DFT results

Cs₂RbTaOF₅ in I4mm, no. 107 by SCAN+rVV10 (remark: doubtful: a missing or small moment may come from starting with too little spin, or none) -> average DOS within approximately ±0.2 eV of the Fermi level 0.547 states/eV per atom
Ni2HfSi in Pmma by r²SCAN -> average DOS within approximately ±0.2 eV of the Fermi level 0.497 states/eV per atom
Au2Pb3 in P63/mmc by mBEEF -> average DOS within approximately ±0.2 eV of the Fermi level 0.474 states/eV per atom
TaO₂ in P3̄m1, no. 164 by LDA -> average DOS within approximately ±0.2 eV of the Fermi level 0.666 states/eV per atom, mean Fermi speed 3.286 10⁵ m/s
VMo3 in Fm-3m by LDA -> average DOS within approximately ±0.2 eV of the Fermi level 0.546 states/eV per atom, mean Fermi speed 6.372 10⁵ m/s
CoAgNi₅ in R3m, no. 160 by PBEsol -> average DOS within approximately ±0.2 eV of the Fermi level 1.335 states/eV per atom, spin polarization around the Fermi energy -72.88 %, largest local spin magnetic moment μ_spin 1.742 μB
SnGePb₄ in Cm, no. 8 by MS1 -> average DOS within approximately ±0.2 eV of the Fermi level 0.216 states/eV per atom
Pt6GeSi2 in Fmmm by rSCAN -> average DOS within approximately ±0.2 eV of the Fermi level 0.248 states/eV per atom
VWIn in P3m1, no. 156, lattice parameters set to VWAl values by rev-vdW-DF2 -> average DOS within approximately ±0.2 eV of the Fermi level 0.276 states/eV per atom, mean Fermi speed 4.983 10⁵ m/s
TaGe in F4̄3m, no. 216 by WC -> average DOS within approximately ±0.2 eV of the Fermi level 0.832 states/eV per atom, mean Fermi speed 3.829 10⁵ m/s
C15 ZrZn2 in Fd-3m by PBEsol -> average DOS within approximately ±0.2 eV of the Fermi level 1.240 states/eV per atom
AlTi₂NbN₄ in R3m, no. 160 by r²SCAN -> average DOS within approximately ±0.2 eV of the Fermi level 0.282 states/eV per atom
AuIn₂SnBi in P3m1, no. 156, +3% (0001) biaxial strain, out-of-plane dimension fixed by r²SCAN -> average DOS within approximately ±0.2 eV of the Fermi level 0.467 states/eV per atom, E(ε) − E(0) 15.85 meV/atom, average of the two in-plane principal stresses (tension taken as positive) 2.798 GPa
TiPt2S2Se4 in P-3m1 by LDA -> average DOS within approximately ±0.2 eV of the Fermi level 0.285 states/eV per atom
Ti2MoGe2Si4 in C222, -1.5% biaxial strain in the (100) plane by PBEsol -> average DOS within approximately ±0.2 eV of the Fermi level 0.285 states/eV per atom, E(ε) − E(0) 8.836 meV/atom, average of the two in-plane principal stresses (tension taken as positive) -6.861 GPa
Pd₂Se₃ in R3̄, no. 148 by r²SCAN -> average DOS within approximately ±0.2 eV of the Fermi level 0.491 states/eV per atom